Simulation summary

Compound  Space group  Functional  Average Bader charge of Rb [e]  Average Bader charge of Li [e]  Average Bader charge of Se [e]
RbLiSe  P4/nmm  r2SCAN+rVV10  0.75  0.88  -1.63